Computed values

Compound, Space group, Case, Theory, Surface energy per unit area [J/m²]
ordered Ge₀.₆₂₅Si₀.₃₇₅(310) slab, No. 215, -, r2SCAN, 1.33
NbW2B, Cmcm, (151) surface, PBEsol, 3.76